Calculated properties

Crystal, Symmetry, Functional, Result
BiNiCrO5, P-1, r2SCAN+U, J_s 0.11 T
MgTa3Ru4, Pmmm, r²SCAN, J_s 0.009 T; spin polarization at E_F 11 %
Ba5Cu, Cm, r²SCAN, J_s 0.028 T; spin polarization at E_F 21 %
Ti3Al2, R-3m, r²SCAN, J_s 0.21 T; spin polarization at E_F -34 %